PbGeI4 in C2/m / LDA (remark: doubtful) / mh* (harmonic average over directions): 1.211 m_e
hexagonal Co2Mn2SiGe(11-20) in P-6m2, thickness t = 7.9 Å / PBEsol / mean distance to the closest neighbouring atom: 2.350 Å / film thickness t from the outermost nuclear positions: 6.430 Å / shortest nearest-neighbor distance: 2.239 Å
rhombohedral zinc cyanamide(11-20) in R-3m, thickness t = 9.7 Å / HSE06 / ionization potential (IP): 6.3 eV
monoclinic RuSeTe(100) in P21/c, thickness t = 12.3 Å / PBEsol (remark: doubtful: the gap is so narrow that the bands may be crossed or inverted) / calculated electronic band gap: 0.1 eV
trigonal ZnCd4MgTe6 in P3m1, Sb on the Te site (site 5 of 6), doped with 16.7% antimony / MS-PBEl / calculated ε(lowest unoccupied) − ε(highest occupied): 0.000 eV
orthorhombic Al4NiRh2Ir in Amm2 / SOGGA / DOS near EF (about ±0.4 eV): 0.423 states/eV per atom
monoclinic SnGeSTe in Pm, two-dimensional crystal, 1 ML / rVV10 (remark: doubtful) / ionization potential (IP): 4.7 eV
orthorhombic RhIr2Fe(110) in Pmm2, thickness t = 4.3 Å / r²SCAN (remark: not the ground state) / electron work function: 5.2 eV
rhombohedral Cr3InMg2S8 in R-3m, Zn on the Cr site, on 1 of 6 sublattice sites / r²SCAN (remark: not the ground state) / lattice constant a: 7.279 Å / unit-cell parameter c: 18.11 Å / mean dopant–neighbour distance over the 6 closest atoms: 2.506 Å / atomic volume change ΔΩ/Ω0: 0.386 %
orthorhombic NiPdCo3 in Cmcm / PBEsol / DOS near EF (about ±0.2 eV): 0.868 states/eV per atom / near-EF spin polarization: -65.58 % / isotropic shear modulus μ (Hill approximation): 83.26 GPa / Young's modulus (Voigt–Reuss–Hill average): 222.1 GPa / maximum spin magnetic moment on a single atom: 1.801 Bohr magnetons / Poisson's ratio (Voigt–Reuss–Hill average): 0.334
Ga2TeSe, neutral Ga antisite on the Te site in a sheet, supercell of 32 atoms / HSE06 (remark: doubtful) / CBM depth below vacuum: 4.7 eV
monoclinic TlRbO(110) in C2/m, thickness t = 10.6 Å / HLE16 / CBM depth below vacuum: 1.1 eV
Ti5GeSb2 in I4/mcm, (101) surface, 4.6 Å film / r²SCAN / electron work function: 4.3 eV
rhombohedral SnZrHfS6 in R3, two-dimensional crystal, 3-layer / HSE06+D3 / calculated min. direct gap: 1.979 eV
WAg2Se4, two-dimensional crystal / PBEsol / CBM depth below vacuum: 3.9 eV
rhombohedral Al2CuTi in R-3m / PBEsol / bulk elastic modulus: 106 GPa
tetragonal Mg2Sr3 in P4/mbm / PBEsol / DOS near EF (about ±0.4 eV): 1.107 states/eV per atom
Ga6N3P2As in Pm, neutral Ga vacancy (site 4 of 6), 24-atom cell, from the pure elements / r2SCAN+D3(BJ) / E_f: 3.4 eV
rhombohedral Pt3Mg2Si in R-3m / PBEsol / bulk elastic modulus: 167 GPa
Mg4La3Sc in P4/mmm, neutral La vacancy (next to 6 La and 8 Mg), 32-atom cell / r²SCAN / average outward breathing displacement of the defect's nearest neighbours: -0.148 Å / maximum host-atom displacement: 0.299 Å
carbon nitride imide (HC2N3), (110) slab, thickness t = 7.7 Å / HSE06 / surface energy σ: 0.4 J m⁻²
TaGeTe4 in Cmc21, sheet, 2 layers / MS-PBEl / DOS near EF (about ±0.2 eV): 0.440 states/eV per atom
triclinic AlIn5As2Sb4 in P1, neutral Sb monovacancy (site 4 of 4), supercell of 36 atoms / r²SCAN / average outward breathing displacement of the defect's nearest neighbours: -0.217 Å / maximum host-atom displacement: 1.129 Å
cation-ordered orthorhombic zinc titanium nitride / HSE06 / ΔEf: -1.0 eV per atom
monoclinic Cd6SSe4Te in C2 / PBEsol / polycrystalline transverse sound velocity: 1.660 km s⁻¹ / elastic Debye temperature θD: 182.3 K
monoclinic Zn5AgCa2 in P21/m, neutral Ag self-interstitial, pure-element reservoirs, 32-atom supercell / LDA (remark: doubtful: it includes the strain energy of another functional's geometry) / E_f: -0.1 eV
W5As4, slab cut parallel to the (110) plane, around 14 angstroms thick, outermost arsenic swapped out for antimony / PBEsol / DOS near EF (about ±0.2 eV): 0.570 states/eV per atom
orthorhombic PdHfSi in Pnma, Zr on the Hf site, on 1 of 16 sublattice sites / HSE06 / substitution energy: -0.2 eV
La2Cu2Ga in C2/m, neutral La vacancy, 35-atom cell, from the pure elements / MACE-MPA-0 (machine-learned potential) (remark: doubtful: it relaxed to a cell whose proportions differ from the given one's by over 8%) / E_f: 1.8 eV
Hf2Pt4Se8Te3S in P1 / rev-vdW-DF2 / mean S–neighbor distance (3 nearest neighbors): 2.413 Å
GeSi4C in Imm2, neutral C-on-Si antisite (next to 1 C), 30-atom cell, from the pure elements / rev-vdW-DF2 (remark: doubtful: it includes the strain energy of another functional's geometry) / E_f: 1.3 eV
orthorhombic RuRe3(100) in Imm2, thickness t = 6.8 Å / r²SCAN / surface energy σ: 3.5 J m⁻²